Simulation summary

Task: estimate the r2SCAN meta-GGA result for Hf1 N6 Ta3 Ti2 [Pmm2].
Answer: density of states within about 0.4 eV of the Fermi level 0.385 states/eV per atom